First-principles data

Compound & Case & Functional & Remark & Result \\
\hline
bare TiN(100) & reaction [C4H10O3Si]H* + RuO4 → [C4H10O3Si]ORuO2(OH)* at a full inhibitor layer of butyltrihydroxysilane (bound by Si(nBu)(OH)3 → SiC4H11O3* + ½ H2; 5.6 per nm²), 1.78 nm² cell, gas at 10 Pa & transition-state theory on rev-vdW-DF2//r²SCAN+rVV10 & not checked against measurements; with estimated vibrations & Arrhenius activation energy for reaction from the adsorbed state (250 °C) 1.09 eV; log10 of the surface reaction rate constant relative to the adsorbed state, k in s⁻¹, T = 250 °C 0.3; log10 k_r (reverse reaction, k_r in s⁻¹) at 250 °C -5.5; log10 of the reactive sticking probability at 250 °C -11.5 \\
amorphous SiO2 with 4.1 OH per nm² & reaction O-[C10H23Si]* + HfCp(NMe2)3 → O-Hf(C5H5)(NMe2)2* + [C10H23Si]NMe2 (HfCp(NMe2)3 = (cyclopentadienyl)tris(dimethylamido)hafnium) at a full inhibitor layer of (dimethylamino)dimethyl(octyl)silane (bound by SiMe2(nOct)(NMe2) + H* → SiC10H23* + C2H7N; 2.8 per nm²), 1.45 nm² cell, gas at 10 Pa & transition-state theory on r²SCAN+rVV10 & not checked against measurements; a higher saddle may lie on the way; an unconfirmed saddle; one patch of a glass that a learned potential made; the slab has a lower form; with estimated vibrations & Arrhenius activation energy for reaction from the adsorbed state (250 °C) 3.64 eV; log10 of the forward prefactor in s⁻¹ at 250 °C, with the adsorbed state as the initial state 10.2; log10 of the surface reaction rate constant relative to the adsorbed state, k in s⁻¹, T = 250 °C -24.8; log10 of the reactive sticking probability at 250 °C -34.7 \\
bare Cu(111) & reaction [C4H9S]* + Co(CO)3(NO) → [C4H9S]Co(CO)2(NO)* + CO at a full inhibitor layer of butanethiol (bound by BuSH → C4H9S* + ½ H2; 6.1 per nm²), less one molecule per cell,, 1.48 nm² cell, gas at 10 Pa & transition-state theory on rev-vdW-DF2//r²SCAN+rVV10 & not checked against measurements; the top may be a constrained point on the way into the layer; with estimated vibrations & Arrhenius activation energy for reaction from the adsorbed state (250 °C) 1.42 eV; log10 of the surface reaction rate constant relative to the adsorbed state, k in s⁻¹, T = 250 °C -1.1; log10 k_r (reverse reaction, k_r in s⁻¹) at 250 °C 12.7; log10 of the reactive sticking probability at 250 °C -15.0 \\
amorphous HfO2 with 6.7 OH per nm² & reaction O-H* + HfCl4 → O-HfCl3* + HCl at a full inhibitor layer of 1-hexyne (bound by BuCCH + OH* → C6H9* + H2O; 5.0 per nm²), less one molecule per cell,, 1.19 nm² cell, gas at 10 Pa & transition-state theory on ωB97M-V//r²SCAN+rVV10 & not checked against measurements; from a constrained structure, not a true saddle; one patch of a glass that a learned potential made; the true top may be higher; with estimated vibrations & Arrhenius activation energy for reaction from the adsorbed state (250 °C) 0.05 eV; log10 of the surface reaction rate constant relative to the adsorbed state, k in s⁻¹, T = 250 °C 10.9; log10 of the reactive sticking probability at 250 °C -0.3 \\
bare W(110) & reaction C4H4N* + H2 → pyrrole + H* at a full inhibitor layer of pyrrole (bound by pyrrole → C4H4N* + ½ H2; 4.7 per nm²), 1.48 nm² cell, gas at 10 Pa & transition-state theory on optB88-vdW//r²SCAN+rVV10 & r2SCAN+rVV10 missed its lab check on layers' densities and losses; a barrierless path may exist; a lower path may exist; the saddle may be that of another motion & Arrhenius activation energy for reaction from the adsorbed state (250 °C) 1.08 eV; log10 of the surface reaction rate constant relative to the adsorbed state, k in s⁻¹, T = 250 °C 3.4; log10 k_r (reverse reaction, k_r in s⁻¹) at 250 °C -4.0; log10 of the reactive sticking probability at 250 °C -12.2 \\
bare Ir(111) & reaction [C4H9S]* + MoO2Cl2 → Cl* + [C4H9S]MoO2Cl at a full inhibitor layer of butanethiol (bound by BuSH → C4H9S* + ½ H2; 5.7 per nm²), 1.59 nm² cell, gas at 10 Pa & transition-state theory on optB88-vdW//r²SCAN+rVV10 & not checked against measurements; from a constrained structure, not a true saddle; the top may be a constrained point on the way into the layer; with estimated vibrations & Arrhenius activation energy for reaction from the adsorbed state (400 °C) 2.59 eV; log10 of the surface reaction rate constant relative to the adsorbed state, k in s⁻¹, T = 400 °C -7.2; log10 of the reactive sticking probability at 400 °C -19.6 \\
clean ruthenium (0001) surface & reaction Ru(tmm)(CO)3 → Ru(tmm)(CO)2* + CO* (Ru(tmm)(CO)3 = tricarbonyl(trimethylenemethane)ruthenium) at a full inhibitor layer of 1-octanethiol (bound by OctSH → C8H17S* + ½ H2; 5.7 per nm²), 1.57 nm² cell, gas at 10 Pa & transition-state theory on rev-vdW-DF2//r²SCAN+rVV10 & not checked against measurements; a higher saddle may lie on the way; an unconfirmed saddle; the inhibitors move aside, over an unknown barrier; with estimated vibrations & Arrhenius activation energy for reaction from the adsorbed state (250 °C) 2.63 eV; log10 of the surface reaction rate constant relative to the adsorbed state, k in s⁻¹, T = 250 °C -12.9; log10 k_r (reverse reaction, k_r in s⁻¹) at 250 °C 9.1; base-10 logarithm of the per-site forward rate in s⁻¹ at 250 °C, assuming no reverse reaction -24.9 \\
amorphous Al2O3 with 7.2 OH per nm² & reaction O-H* + MoO2(acac)2 → O-MoO2(acac)* + Hacac (MoO2(acac)2 = bis(acetylacetonato)dioxomolybdenum) at a full inhibitor layer of (dimethylamino)trimethylsilane (bound by SiMe3(NMe2) + H* → SiC3H9* + C2H7N; 2.7 per nm²), 1.11 nm² cell, gas at 10 Pa & transition-state theory on ωB97M-V//r²SCAN+rVV10 & not checked against measurements; from a constrained structure, not a true saddle; one patch of a glass that a learned potential made; the slab has a lower form; the true top may be higher; with estimated vibrations & Arrhenius activation energy for reaction from the adsorbed state (250 °C) 1.27 eV; log10 of the surface reaction rate constant relative to the adsorbed state, k in s⁻¹, T = 250 °C -2.1; log10 k_r (reverse reaction, k_r in s⁻¹) at 250 °C 1.0; log10 of the reactive sticking probability at 250 °C -12.2 \\
wurtzite CoO(0001) with 5.7 bridging OH per nm² (a model of cobalt's native oxide), carrying the product of RuCp2 → C10H9Ru* + H* (by C-H scission, and then H2O leaves to the gas, taking the surface's OH with it) & reaction Ru(C5H5)(C5H4)* + H2 → RuH(C5H4)* + CpH, 1.40 nm² cell, gas at 10 Pa & transition-state theory on r²SCAN+rVV10 & not checked against measurements; the precursor's own reaction is doubtful & Arrhenius activation energy for reaction from the adsorbed state (250 °C) 1.89 eV; log10 of the forward prefactor in s⁻¹ at 250 °C, with the adsorbed state as the initial state 11.3; log10 of the surface reaction rate constant relative to the adsorbed state, k in s⁻¹, T = 250 °C -6.9; log10 k_r (reverse reaction, k_r in s⁻¹) at 250 °C 12.9; E_a for desorption of the gaseous product (Arrhenius, 250 °C) 0.95 eV; log10 of the pre-exponential factor for product desorption in s⁻¹ at 250 °C 17.8 \\
clean platinum (111) surface & reaction MoO2Cl2 → MoO2Cl* + Cl* at a full inhibitor layer of acetic acid (bound by AcOH → C2H3O2* + ½ H2; 7.2 per nm²), 1.67 nm² cell, gas at 10 Pa & transition-state theory on r²SCAN+rVV10 & not checked against measurements; an inhibitor lifts off the surface, over an unknown barrier; from a constrained structure, not a true saddle; includes a rearrangement of the surface; the inhibitors move aside, over an unknown barrier; the top may be a constrained point on the way into the layer; with estimated vibrations & Arrhenius activation energy for reaction from the adsorbed state (400 °C) 0.99 eV; log10 of the forward prefactor in s⁻¹ at 400 °C, with the adsorbed state as the initial state 12.6; log10 of the surface reaction rate constant relative to the adsorbed state, k in s⁻¹, T = 400 °C 5.2; log10 k_r (reverse reaction, k_r in s⁻¹) at 400 °C 5.0; base-10 logarithm of the per-site forward rate in s⁻¹ at 400 °C, assuming no reverse reaction -3.6 \\
a-TiO₂ (4.1 OH/nm²) & reaction O-H* + TiCl4 → O-TiCl3* + HCl at a full inhibitor layer of acetylacetone (enol) (bound by Hacac + OH* → C5H7O2* + H2O; 2.0 per nm²), less one molecule per cell,, 1.46 nm² cell, gas at 10 Pa & transition-state theory on r²SCAN+rVV10 & not checked against measurements; one patch of a glass that a learned potential made; with estimated vibrations & Arrhenius activation energy for reaction from the adsorbed state (250 °C) 0.59 eV; log10 of the forward prefactor in s⁻¹ at 250 °C, with the adsorbed state as the initial state 13.1; log10 of the surface reaction rate constant relative to the adsorbed state, k in s⁻¹, T = 250 °C 7.4; log10 k_r (reverse reaction, k_r in s⁻¹) at 250 °C 9.3; E_a for desorption of the gaseous product (Arrhenius, 250 °C) 0.28 eV; log10 of the pre-exponential factor for product desorption in s⁻¹ at 250 °C 15.2 \\
bare β-Mo2N(001) & reaction HfCl4 → HfCl3* + Cl*, 1.44 nm² cell, gas at 10 Pa & transition-state theory on r²SCAN+rVV10 & this method missed its lab check on sticking probabilities; r2SCAN+rVV10's magnetism here may be an artefact; the slab has a lower form & Arrhenius activation energy for reaction from the adsorbed state (250 °C) 0.87 eV; log10 of the forward prefactor in s⁻¹ at 250 °C, with the adsorbed state as the initial state 13.4; log10 of the surface reaction rate constant relative to the adsorbed state, k in s⁻¹, T = 250 °C 5.0; base-10 logarithm of the per-site forward rate in s⁻¹ at 250 °C, assuming no reverse reaction 4.1 \\
Si₀.₅Ge₀.₅(100):OH,H with OH on Si and H on Ge in each dimer, alternating sides along the row & reaction O-H* + MoOCl4 → O-MoOCl3* + HCl, 1.22 nm² cell, gas at 10 Pa & transition-state theory on r²SCAN+rVV10 & this method missed its lab check on sticking probabilities; an electron probably moves on adsorption; one random arrangement of the alloy & Arrhenius activation energy for reaction from the adsorbed state (250 °C) 0.76 eV; log10 of the forward prefactor in s⁻¹ at 250 °C, with the adsorbed state as the initial state 11.9; log10 of the surface reaction rate constant relative to the adsorbed state, k in s⁻¹, T = 250 °C 4.6 \\
silicon (100)-(2×1) surface in which every dimer carries one NH₂ group and one hydrogen atom (NH₂ always on the same side of the row) & reaction N-H* + MoCl5 → N-MoCl4* + HCl, 1.18 nm² cell, gas at 10 Pa & transition-state theory on rev-vdW-DF2//r²SCAN+rVV10 & this method missed its lab check on sticking probabilities; a higher saddle may lie on the way; includes a rearrangement of the surface; the adsorbed molecule has a nearly broken bond; the saddle covers only part of the step; the saddle may be that of another motion & Arrhenius activation energy for reaction from the adsorbed state (250 °C) 0.41 eV; log10 of the surface reaction rate constant relative to the adsorbed state, k in s⁻¹, T = 250 °C 7.7 \\
amorphous Si3N4 with 4.3 NH2 and 4.3 NH per nm², carrying the product of N-H* + MoCp2H2 → N-MoH2(C5H5)* + CpH & reaction MoH2(C5H5)* + H2 → MoH3(C5H5)* + H* (with that H on an atom that held the fragment), 1.16 nm² cell, gas at 10 Pa & transition-state theory on rev-vdW-DF2//r²SCAN+rVV10 & not checked against measurements; includes a rearrangement of the surface; its edge-sharing tetrahedra may be unusually reactive; one patch of a glass that a learned potential made; the slab has a lower form & Arrhenius activation energy for reaction from the adsorbed state (250 °C) 0.72 eV; log10 of the surface reaction rate constant relative to the adsorbed state, k in s⁻¹, T = 250 °C 6.3; base-10 logarithm of the per-site forward rate in s⁻¹ at 250 °C, assuming no reverse reaction -3.5 \\
bare Co(0001) & reaction MoCl5 → MoCl4* + Cl* at a full inhibitor layer of butanal (bound by butanal → C4H7O* + ½ H2; 6.1 per nm²), 1.47 nm² cell, gas at 10 Pa & transition-state theory on r²SCAN+rVV10 & not checked against measurements; an unconfirmed saddle; the adsorbed precursor is ionized, so this holds only at about one per cell; the inhibitors move aside, over an unknown barrier; with estimated vibrations & Arrhenius activation energy for reaction from the adsorbed state (400 °C) 2.14 eV; log10 of the forward prefactor in s⁻¹ at 400 °C, with the adsorbed state as the initial state 12.1; log10 of the surface reaction rate constant relative to the adsorbed state, k in s⁻¹, T = 400 °C -3.9; base-10 logarithm of the per-site forward rate in s⁻¹ at 400 °C, assuming no reverse reaction -8.6 \\